Computed values

* NaTi2Br3Cl6 (space group P6_3/m), without spin polarization: r²SCAN+U+rVV10 calculated least direct gap 1.98 eV
* HgSe3 (space group C2): HSE06 calculated least direct gap 1.76 eV
* PbC2NH8I2Br (space group P1): r2SCAN calculated least direct gap 2.44 eV
* Pb8NiSi6O21 (space group R-3c): HSE06 calculated least direct gap 4.43 eV
* ZnAlPSe (space group R3m): r2SCAN calculated least direct gap 2.64 eV
* SnS2 (space group Fd-3m): r²SCAN+rVV10 calculated least direct gap 1.55 eV; vs observed: SnS2 (CdI2 type, P-3m1): smallest direct gap 2.88 eV (single crystal, forbidden direct transitions, optical absorption)
* wurtzite CdO: HSE06 calculated least direct gap 1.11 eV; vs observed: CdO (Fm-3m): smallest direct gap 2.29 eV (polycrystal, optical, degenerate n-type, annealed at 1000 C, Burstein shifted, photocurrent spectroscopy)
* GaHfNbO6 (space group P21/c): HSE06 calculated least direct gap 5.28 eV, density 7.39 g/cm³, energy above competing phases 38 meV/atom
* LiY3MgAs4 (space group R3m): r²SCAN+rVV10 calculated least direct gap 1.15 eV
* PtSnS3 (space group R-3): HSE06 calculated least direct gap 0.51 eV
* AgTaO3 (space group R-3): HSE06 calculated least direct gap 3.95 eV, calculated band gap with spin-orbit coupling 3.85 eV, density 8.09 g/cm³, energy above competing phases 7 meV/atom; vs observed: AgTaO3 (perovskite type): density 9.244 g/cm³ (X-ray cell volume)
* (Se4)(SO3F)2 (space group C2/m): HSE06+D3 calculated least direct gap 1.66 eV, density 3.46 g/cm³, energy above competing phases -13 meV/atom
* Ag5Ta3F20 (space group Cmm2): HSE06 calculated least direct gap 4.32 eV, density 5.43 g/cm³, energy above competing phases 62 meV/atom
* Cs5GeAs3 (space group Pnma): HSE06 calculated least direct gap 1.29 eV, density 4.35 g/cm³, energy above competing phases -52 meV/atom
* Li3CuO2F2 (space group C2/m): HSE06 calculated least direct gap 3.02 eV
* As2TeSe2 (space group C2/m): HSE06 calculated least direct gap 1.13 eV
* CsLuMg6S8 (space group R-3m): HSE06 calculated least direct gap 3.60 eV, density 3.05 g/cm³, energy above competing phases 27 meV/atom
* MgZn4S5 (space group Cmc21): HSE06 calculated least direct gap 3.70 eV
* BSe (space group R3m): HSE06+D3 calculated least direct gap 3.87 eV, density 4.82 g/cm³, energy above competing phases 27 meV/atom
* CuAl3O2N2 (space group P-3m1): HSE06 calculated least direct gap 4.13 eV
* Ac2O3 (space group C2/m): HSE06 calculated least direct gap 4.76 eV, calculated band gap with spin-orbit coupling 4.51 eV
* MgZnSbI (space group P-3m1): HSE06 calculated least direct gap 1.29 eV
* Mn3ScO6 (space group Ibca): HSE06 calculated least direct gap 2.68 eV
* NaBO2 (space group R-3m): HSE06 calculated least direct gap 6.15 eV
* AlTiCl6 (space group P-31m): r²SCAN+U+rVV10 calculated least direct gap 1.93 eV
* PdGe2O6 (space group P42/mnm): HSE06 calculated least direct gap 2.82 eV, calculated band gap with spin-orbit coupling 2.82 eV, density 6.66 g/cm³, energy above competing phases 41 meV/atom
* AgAuIn2S4 (space group I-4): r2SCAN calculated least direct gap 0.25 eV
* K2CuVSe2S2 (space group Fdd2): HSE06 calculated least direct gap 1.96 eV
* Cu5V2O8 (space group P-1): r²SCANh calculated least direct gap 0.79 eV, density 4.81 g/cm³, energy above competing phases 38 meV/atom
* Th2TiO6 (space group Ccce): HSE06 calculated least direct gap 5.22 eV, density 8.39 g/cm³
* HfTa7SbTeO25 (space group Amm2): HSE06 calculated least direct gap 1.93 eV, density 7.27 g/cm³, energy above competing phases 31 meV/atom
* Mg3H4O (space group P3m1): HSE06 calculated least direct gap 5.72 eV